compound  space group  system  method  remark  E_surf [J m⁻²]
K3Na2I5  Immm  (100) surface, 9.5 Å film  LDA  doubtful: it includes the strain energy of another functional's geometry  0.3
FeCo5  P-3m1  (10-10) surface, 6.8 Å film  r²SCAN  doubtful: it includes the strain energy of another functional's geometry  3.0
tetragonal Fe2B(101) slab  -  4.8 Å slab  PBEsol  -  3.1
rhombohedral Al2B2P3Sb(11-20) slab  R3m  7.3 Å slab  LDA  doubtful: it includes the strain energy of another functional's geometry  1.0